Computed values

Task: estimate the DFT-r2SCAN result for Ca2LaZn2 [P4/mbm].
Answer: ε2^inter(3 eV) 6.8 and ε2^inter(5 eV) 4.1

Q: What does DFT-r2SCAN give for Hf₆RuSb₂ [P-62m, no. 189]?
A: The DOS at the Fermi level is 0.64 per eV per atom.

Task: estimate the DFT-r2SCAN result for VCoPd₆ [P4/mmm, no. 123].
Answer: DOS at the Fermi level 1.02 per eV per atom

Task: estimate the r²SCAN+rVV10 result for Rb₃UNp₃S₈ [R-3m, no. 166].
Answer: depth of the opposite-spin VBM below the overall VBM 2.25 eV and absolute difference between majority- and minority-spin CBM energies 0.99 eV